Sc4ZrN5 in Immm, (010) surface, ending in Sc4ZrN5 over Sc4ZrN5 / DFT-r2SCAN / half the trace of the surface stress tensor (tensile positive) 3.1 N/m
V₃CuO₈(001) surface in P1̄, triclinic, top layer Cu, then O, from the bulk band edges / DFT-HSE06 / E_vac − E_VBM 7.58 eV
PrGaO3 in Pnma, (100) surface, ending in 2 O over Pr / DFT-r2SCAN (remark: 4f levels left out) / computed surface gap 3.25 eV
InCaF₅ in C2/c, monoclinic, interstitial H atom / DFT-HSE06 / (+1/-1) CTL above the VBM 5.70 eV / (+1/-1) CTL below the CBM 1.67 eV